Computed values

[rev-vdW-DF2] Ni(CH2CHCH2)2 adsorbed on (111)-oriented, Ni/Si-terminated NiSi after prior adsorption of 5.2 CH3 per nm², periodic surface cell of 1.16 square nanometres: longest Ni-C bond length in the adsorbate = 2.01 Å, max. C-C bond length (adsorbate) = 1.42 Å